Simulation summary

Calculations on glassy SiAlOxNy (Si:Al = 82:18, O:N = 42:58) with r2SCAN+rVV10 (remark: a learned potential made the glass) yield a density of 2.888 g/cm³, a Young's modulus of 187 GPa, a mean coordination of the cations of 4.05, a mean bond length of 1.730 Å and a formation energy of -1.82 eV/atom. Calculations on glassy Ge0.15S0.85 with r2SCAN+D3 (remark: a learned potential made the glass) yield a formation energy of -0.0877 eV/atom. With r2SCAN+rVV10, we obtain for glassy Sb0.4Se0.46S0.14 (remark: a learned potential made the glass) a density of 4.991 g/cm³, a Young's modulus of 19.3 GPa, a mean coordination of 2.52, a mean bond length of 2.611 Å and a formation energy of -0.206 eV/atom. With r2SCAN with HSE06's shift, we obtain for glassy Ga0.1Ge0.18Te0.57S0.15 (remark: a learned potential made the glass; this method failed a lab check: Tauc gap, between like materials) a calculated Tauc gap of 0.765 eV. With r2SCAN+D3, we obtain for amorphous Ge18Si15S67 (remark: a learned potential made the glass) a formation energy of -0.436 eV/atom. With r²SCAN, we obtain for amorphous B34Y30Si19Al17 oxynitride with 5% N (remark: a learned potential made the glass) a static dielectric constant of 9.16. Calculations on non-crystalline (SiO2)0.87(B2O3)0.085(Y2O3)0.045 with r²SCAN (remark: a learned potential made the glass) yield a static dielectric constant of 4.56. Calculations on glassy Si0.57B0.33P0.1O1.885 with r²SCAN (remark: a learned potential made the glass) yield a static dielectric constant of 3.57. With r²SCAN, we obtain for amorphous Si76Al24 oxynitride with 5% N (remark: a learned potential made the glass) a static dielectric constant of 4.61. Calculations on glassy Ge0.19Sb0.08S0.73 with r2SCAN+D3 (remark: a learned potential made the glass) yield a formation energy of -0.197 eV/atom. Calculations on glassy SiBaOxNy (Si:Ba = 69:31, O:N = 50:50) with r2SCAN+rVV10 (remark: a learned potential made the glass) yield a density of 3.860 g/cm³, a Young's modulus of 90.8 GPa, a mean coordination of the cations of 4.99, a mean bond length of 2.221 Å and a formation energy of -2.14 eV/atom. With r2SCAN+rVV10, we obtain for glassy SiYOxNy (Si:Y = 76:24, O:N = 75:25) (remark: a learned potential made the glass) a density of 3.264 g/cm³, a Young's modulus of 110 GPa, a mean coordination of the cations of 4.53, a mean bond length of 1.886 Å and a formation energy of -2.65 eV/atom. Calculations on glassy Ge–Si–S (40 at.% Ge, 20 at.% Si and 40 at.% S) with r2SCAN+D3 (remark: a learned potential made the glass) yield a formation energy of -0.169 eV/atom. Calculations on glassy Si0.3Zn0.3Sn0.2W0.2O1.9 with r²SCAN (remark: a learned potential made the glass) yield a static dielectric constant of 9.29. Calculations on glassy B-Si-H-N (26 at.% Si, 25 at.% H and 14 at.% N, balance B, density 2.157 g/cm³) with r2SCAN with HSE06's shift (remark: a learned potential made the glass; this method failed a lab check: refractive index) yield a refractive index at 633 nm of 2.909. With r2SCAN with HSE06's shift, we obtain for amorphous Zn55Ge28W17 oxide (remark: a learned potential made the glass) a calculated Tauc gap of 3.92 eV and a refractive index at 633 nm of 1.907. Calculations on glassy Si0.75Ti0.25O2 with r²SCAN (remark: a learned potential made the glass) yield a static dielectric constant of 5.39. Calculations on glassy Si0.71B0.29O1.855 with r²SCAN (remark: a learned potential made the glass) yield a static dielectric constant of 3.66. With r2SCAN with HSE06's shift, we obtain for glassy Si0.12C0.3O0.08H0.5 (density 2.108 g/cm³) (remark: a learned potential made the glass; this method failed a lab check: refractive index) a refractive index at 633 nm of 1.957. Calculations on glassy SiYAlOxNy (Si:Y:Al = 50:30:20, O:N = 50:50) with r2SCAN+rVV10 (remark: a learned potential made the glass) yield a density of 3.752 g/cm³, a Young's modulus of 148 GPa, a mean coordination of the cations of 4.78, a mean bond length of 1.995 Å and a formation energy of -2.30 eV/atom. With r²SCAN, we obtain for glassy Ti0.62Pb0.38O1.62 (remark: a learned potential made the glass) a static dielectric constant of 28.3. With r2SCAN with HSE06's shift, we obtain for amorphous P15Ge11Te39Se35 (remark: a learned potential made the glass) a refractive index at 1550 nm of 3.540. With r²SCAN, we obtain for amorphous Si71K29 oxide (remark: a learned potential made the glass) a static dielectric constant of 5.72. With r2SCAN+rVV10, we obtain for glassy SiAlOxNy (Si:Al = 67:33, O:N = 70:30) (remark: a learned potential made the glass) a density of 2.758 g/cm³, a Young's modulus of 126 GPa, a mean coordination of the cations of 4.05, a mean bond length of 1.723 Å and a formation energy of -2.37 eV/atom. With r2SCAN+rVV10, we obtain for glassy SiOxNy (O:N = 80:20) (remark: a learned potential made the glass) a density of 2.509 g/cm³, a Young's modulus of 105 GPa, a mean coordination of the cations of 3.99, a mean bond length of 1.652 Å and a formation energy of -2.49 eV/atom. Calculations on non-crystalline (Ta2O5)0.258(TiO2)0.428(HfO2)0.314 with r²SCAN (remark: a learned potential made the glass) yield a static dielectric constant of 21.1. With r2SCAN with HSE06's shift, we obtain for glassy Ta0.5Bi0.44Pb0.06O1.97 (remark: a learned potential made the glass) a calculated Tauc gap of 3.87 eV and a refractive index at 633 nm of 2.272. With a learned potential, we obtain for glassy La0.61Si0.39O1.695 a density of 5.027 g/cm³, a number density of 66.45 atoms/nm³ and a mean coordination of the cations of 6.031. With HSE06, we obtain for glassy As0.18Se0.148S0.672 (remark: a learned potential made the glass) a calculated gap without tail states of 2.83 eV. Calculations on melt-quenched amorphous Co0.74Al0.05Si0.07B0.14 with r²SCAN (remark: a learned potential made the glass) yield a density of 7.841 g/cm³, a mean coordination of 12.3, a mean bond length of 2.445 Å and a formation energy of -0.0388 eV/atom. With r²SCAN, we obtain for glassy B-N-H (46 at.% N and 8 at.% H, balance B, density 2.975 g/cm³) (remark: a learned potential made the glass) a static dielectric constant of 8.12. Calculations on glassy Ge0.2Te0.25Se0.55 with r2SCAN with HSE06's shift (remark: a learned potential made the glass; this method failed a lab check: Tauc gap, between like materials) yield a calculated Tauc gap of 1.23 eV.